Calculated properties

the gas-phase DI channel e⁻ + W(CF₃)Cl₅ → 2e⁻ + W(CF₃)Cl₄⁺ + Cl was studied in PBE0-D3(BJ)//ωB97X-D3(BJ) (remark: not checked against measurements), where its thermochemical threshold at 0 K equals 10.61 eV.

the gas-phase dissociative ionization e⁻ + HCN → CN⁺ + H + 2 e⁻ (parent molecule: hydrogen cyanide) was studied in PBE0-D3(BJ)//ωB97X-D3(BJ), where its thermochemical threshold at 0 K equals 19.32 eV.

Within PBE0-D3(BJ)//ωB97X-D3(BJ), the gas-phase dissociative ionization e⁻ + TeCl(NMe2) → TeCl⁺ + NMe2 + 2 e⁻ (remark: not checked against measurements) is found to have a thermochemical threshold at 0 K of 10.73 eV.

Within r²SCAN-D4//ωB97X-D3(BJ), the dissociative attachment of a free electron to RhH₂Cl (gas phase, products RhHCl⁻ and H) (remark: not checked against measurements; a species has a lower, rearranged form) is found to have a thermochemical threshold at 0 K of 0.68 eV.

Within PBE0-D3(BJ)//ωB97X-D3(BJ), the gas-phase ion-pair formation e⁻ + SiMe2F(NHSiMe3) → SiMeF(NHSiMe3)⁺ + CH3⁻ + e⁻ (remark: not checked against measurements) is found to have a thermochemical threshold at 0 K of 10.03 eV.

the gas-phase reaction e + NbO₂Cl → NbOCl + O⁺ + 2e was studied in ωB97M-V//ωB97X-D3(BJ) (remark: not checked against measurements), where its thermochemical threshold at 0 K equals 20.38 eV.

Within B2GP-PLYP-D3(BJ)//ωB97X-D3(BJ), the gas-phase DI channel e⁻ + MoHCl₃ → 2e⁻ + MoHCl₂⁺ + Cl (remark: not checked against measurements) is found to have a thermochemical threshold at 0 K of 12.63 eV.

Within B2GP-PLYP-D3(BJ)//ωB97X-D3(BJ), the gas-phase ion-pair dissociation e⁻ + MoOBr₄ → MoOBr₃⁺ + Br⁻ + e⁻ (remark: not checked against measurements) is found to have a thermochemical threshold at 0 K of 6.40 eV.

Within r²SCAN-D4//ωB97X-D3(BJ), the gas-phase dissociative ionization e⁻ + GaMe2(SiCl3) → GaMe(SiCl3) + CH3⁺ + 2 e⁻ (remark: not checked against measurements) is found to have a thermochemical threshold at 0 K of 13.07 eV.

Within PBE0-D3(BJ)//ωB97X-D3(BJ), the gas-phase dissociative electron attachment e⁻ + NH2Br → NH2⁻ + Br (remark: not checked against measurements) is found to have a thermochemical threshold at 0 K of 1.59 eV.

Within ωB97M-V//ωB97X-D3(BJ), the gas-phase ion-pair formation e⁻ + Ti(MeCp)Br3 → Ti(MeCp)Br2⁺ + Br⁻ + e⁻ (remark: not checked against measurements) is found to have a thermochemical threshold at 0 K of 7.16 eV.

Within ωB97M-V//ωB97X-D3(BJ), the negative-ion formation pathway Zr(NH₂) + e⁻ → NH₂⁻ + Zr in the gas phase (remark: not checked against measurements; a ground state's spin is unsure; an atom's spin-orbit lowering may be too small) is found to have a thermochemical threshold at 0 K of 3.29 eV.

the gas-phase ion-pair formation e⁻ + WF5(NEt2) → WF5⁻ + NEt2⁺ (rearranged) + e⁻ was studied in ωB97M-V//ωB97X-D3(BJ) (remark: not checked against measurements), where its thermochemical threshold at 0 K equals 5.72 eV.

Within ωB97M-V//ωB97X-D3(BJ), the gas-phase dissociative electron attachment e⁻ + PGMEA → CH3OCH2CHCH3⁻ (as loosely held pieces) + OAc (parent molecule: 1-methoxy-2-propyl acetate) (remark: not checked against measurements) is found to have a thermochemical threshold at 0 K of 2.76 eV.

Within PBE0-D3(BJ)//ωB97X-D3(BJ), the gas-phase dissociative electron attachment e⁻ + Mg(OH)(OiPr) → Mg(OiPr) + OH⁻ (remark: not checked against measurements) is found to have a thermochemical threshold at 0 K of 2.78 eV.

Within B2GP-PLYP-D3(BJ)//ωB97X-D3(BJ), the gas-phase ion-pair formation e⁻ + SeMe(vinyl) → SeMe⁻ + C2H3⁺ + e⁻ (remark: not checked against measurements) is found to have a thermochemical threshold at 0 K of 10.03 eV.

Within r²SCAN-D4//ωB97X-D3(BJ), the gas-phase ion-pair formation e⁻ + BH(OMe)2 → BH(OMe)⁺ + OCH3⁻ + e⁻ (remark: not checked against measurements) is found to have a thermochemical threshold at 0 K of 10.63 eV.

Within ωB97M-V//ωB97X-D3(BJ), the gas-phase dissociative ionization e⁻ + Mo(iPrCp)2 → Mo(iPrCp) + iPrCp⁺ (rearranged) + 2 e⁻ (remark: not checked against measurements) is found to have a thermochemical threshold at 0 K of 12.64 eV.

the gas-phase dissociative electron attachment e⁻ + TiCl3(OCH2CF3) → TiCl3 + OCH2CF3⁻ was studied in ωB97M-V//ωB97X-D3(BJ) (remark: not checked against measurements), where its thermochemical threshold at 0 K equals 1.33 eV.

the gas-phase dissociative ionization e⁻ + SiH2(OtBu) → SiH(OtBu)⁺ + H + 2 e⁻ was studied in ωB97M-V//ωB97X-D3(BJ) (remark: not checked against measurements), where its thermochemical threshold at 0 K equals 10.24 eV.

the gas-phase ion-pair dissociation e⁻ + CrCl₂ → CrCl⁺ + Cl⁻ + e⁻ was studied in r²SCAN-D4//ωB97X-D3(BJ) (remark: not checked against measurements), where its thermochemical threshold at 0 K equals 8.72 eV.

the gas-phase DI channel e⁻ + TaOBr₂ → 2e⁻ + TaBr₂⁺ + O was studied in ωB97M-V//ωB97X-D3(BJ) (remark: not checked against measurements), where its thermochemical threshold at 0 K equals 15.64 eV.

Within r²SCAN-D4//ωB97X-D3(BJ), the gas-phase reaction e + Si₂H₃ → SiH₂Si + H⁺ + 2e (parent molecule: disilenyl radical) (remark: not checked against measurements) is found to have a thermochemical threshold at 0 K of 16.53 eV.

the gas-phase dissociative electron attachment e⁻ + Ga(OEt)2 → Ga(OEt) + OEt⁻ was studied in CCSD(T)//ωB97X-D3(BJ) (remark: not checked against measurements), where its thermochemical threshold at 0 K equals -0.08 eV.